DFT results

crystal  symmetry  functional  remark  result
AlGaSe₄Sr  Ama2, no. 40  SOGGA11  -  hole eff. mass (directional harmonic avg.) 0.837 m_0
CdS₂Te₂Zn₃  Amm2, no. 38  DFT (r2SCAN)  -  hole eff. mass (directional harmonic avg.) 0.324 m_0; highest Γ-point phonon frequency of the simulation cell 276.3 cm^-1; excess enthalpy over a mechanical mixture of Amm2 CdZn₃S₄ and Amm2 CdZn₃Te₄ 55.97 meV per atom
S₄Se₂Sn₂Ti  P-3m1, no. 164  DFT (LDA)  doubtful: the gap is so narrow that the bands may be inverted  hole eff. mass (directional harmonic avg.) 0.744 m_0
In₂S₂Te  I4₁md, no. 109  DFT (r2SCAN)  -  hole eff. mass (directional harmonic avg.) 2.206 m_0; G_H 12.48 GPa; Young's modulus E in the Hill approximation 30.62 GPa; C11 39.14 GPa; C12 7.75 GPa